First-principles data

TlCO2H, slab model of the (001) surface, about 9 Å thick, with Se for the outermost O / r2SCAN / EA 3.59 eV
ZrSSe in Pnma, (010) surface, 7.7 Å film / r2SCAN / VBM depth below vacuum 5.77 eV
Ca2LaSbO6 in P21/c, (001) face, 16.5 Å film / r2SCAN+D4 (remark: doubtful: the cells may differ in a second way, such as a distortion that only some of them made, so their differences needn't come from the stated change) / surface energy per unit area 1.48 J/m²
Ru4IrNiAl4 in P4mm / HSE06 / N(E) within ~0.4 eV of E_F 0.498 states/eV per atom
BaPt2Al2 in I4/mmm, (100) face, 8.5 Å film / PBEsol / WF 3.47 eV
ordered Cd0.5Zn0.5S in P3m1 / HSE06 / calculated band gap E_g 2.57 eV
NiV2S4 in C2/m / r2SCAN / V/N 14.7 Å³/atom
Sr3Ru4Sn4 in I-42m, neutral Sn vacancy, 33-atom cell, from the pure elements / r2SCAN+SOC (remark: doubtful: it includes the strain energy of another functional's geometry) / energy of formation 3.02 eV
ordered RbMg0.5Cd0.5F3 in Fm-3m, Cu at the Cd position, 1 in 4 / LDA / net spin magnetic moment per cell 1 μB / maximum local spin moment 0.734 μB
Cs3Au2I in P4/mmm / r2SCAN / lattice parameter a 4.413 Å / lattice constant c 13.14 Å
MoSn4S10 in C2/m, sheet, 2 layers / HSE06 / magnetization M 0.13 Bohr magnetons per atom
Pd2AuGa2 in P4/mbm / LDA / N(E) within ~0.2 eV of E_F 0.298 states/eV per atom
ordered W0.5Mo0.5SSe in Pmn21 / r2SCAN+rVV10 / lattice parameter a 3.236 Å / b 12.95 Å / lattice constant c 5.594 Å
Ba2AlSiP in P21/m, (010) face, 13.0 Å film / HSE06 / VBM depth below vacuum 3.14 eV
TiNb2Mo6 in P-1, (001) surface, 15.1 Å film / HSE06 (remark: doubtful: it includes the strain energy of another functional's geometry) / surface energy per unit area 3.20 J/m²
Li4HF3 in Pm-3m / HSE06 / lattice parameter a 4.008 Å